Calculations on InCdAsS (R3m, #160) with WC yield a volume of 26.9 Å³ per atom.

Calculations on Cu2Ta (Immm, #71) with r²SCAN+SOC yield a volume of 13.7 Å³ per atom.

With OFR2, we obtain for Pd2HfSr (P4/mmm, #123) a volume of 21.2 Å³ per atom.

With MS0, we obtain for TiSi2C3 (P3m1, #156) a volume of 11.3 Å³ per atom.

Calculations on ZrAg3KSe4 (P-43m, #215) with PBEsol yield a volume of 29.0 Å³ per atom.

With MACE-MPA-0 (machine-learned potential), we obtain for AgAuSc2 (P4/mmm, #123) a volume of 20.1 Å³ per atom.

Calculations on Ir7Ag (P4/mmm, #123) (-0.5% (110) biaxial strain) with PET-OMat-S (machine-learned potential) yield a volume of 14.8 Å³ per atom.

With SevenNet-l3i5 (machine-learned potential), we obtain for Sn2MgO3 (Pmm2, #25) a volume of 19.2 Å³ per atom.

Calculations on AgCuLa2Ge2 (P-6m2, #187) with r2SCAN yield a volume of 23.2 Å³ per atom.

Calculations on AgLaSb (I41md, #109) with MACE-MPA-0 (machine-learned potential) yield a volume of 27.6 Å³ per atom.

Calculations on CaAgCu4 (F-43m) with WC yield a volume of 14.8 Å³ per atom.

Calculations on aluminum niobate (P2/c, #13) with r²SCAN+D3(BJ) yield a volume of 9.9 Å³ per atom.